DFT results

AgNCO (No. 11) by r2SCAN+D3(BJ) → theoretical bandgap energy 3.4 eV
Sr3SnTe4 (No. 25) by GGA-PBEsol → theoretical bandgap energy 0.9 eV
V3Hf4Ga (Pmmm) by HISS → theoretical bandgap energy 0.0 eV
CO2-III (No. 64) by LDA → theoretical bandgap energy 6.3 eV
SNF (No. 114) by evGW0@r2SCAN → theoretical bandgap energy 6.2 eV
FePd2PtNi4 (Pmmm) by r²SCAN → theoretical bandgap energy 0.0 eV
LaNa3S3 (No. 148) by r2SCANh → theoretical bandgap energy 4.2 eV
LiAuH2S2 (No. 6) by HSE → theoretical bandgap energy 1.8 eV